Computed values

r²SCAN+rVV10 run on C13H14Co (space group Pc) finished: elastic constant (C44) = 8.3 GPa, elastic constant (C55) = 10.0 GPa, elastic constant (C66) = 6.3 GPa, elastic constant (C15) = 2.1 GPa, elastic constant (C25) = 4.9 GPa, elastic constant (C35) = -1.5 GPa